r2SCAN meta-GGA predicts that monoclinic Ir₂Y₂Si₂C (C2/m) has an imaginary dielectric function ε2 (interband only) at 0.5 eV of 27, an imaginary dielectric function ε2 (interband only) at 0.75 eV of 31, an imaginary dielectric function ε2 (interband only) at 1 eV of 31, an imaginary dielectric function ε2 (interband only) at 1.25 eV of 27, an imaginary dielectric function ε2 (interband only) at 1.5 eV of 17 and an imaginary dielectric function ε2 (interband only) at 2 eV of 11. r2SCAN meta-GGA gives rhombohedral Os₃UCe₂ (R-3m) an imaginary dielectric function ε2 (interband only) at 3 eV of 28 and an imaginary dielectric function ε2 (interband only) at 5 eV of 13. r2SCAN meta-GGA predicts that LaAuAl4Si2 (R-3m) has an imaginary dielectric function ε2 (interband only) at 0.5 eV of 23, an imaginary dielectric function ε2 (interband only) at 0.75 eV of 20, an imaginary dielectric function ε2 (interband only) at 1 eV of 16, an imaginary dielectric function ε2 (interband only) at 1.25 eV of 15, an imaginary dielectric function ε2 (interband only) at 1.5 eV of 13 and an imaginary dielectric function ε2 (interband only) at 2 eV of 21. r2SCAN meta-GGA gives Hf3Ni2Zn9 (Immm) an imaginary dielectric function ε2 (interband only) at 3 eV of 13 and an imaginary dielectric function ε2 (interband only) at 5 eV of 10.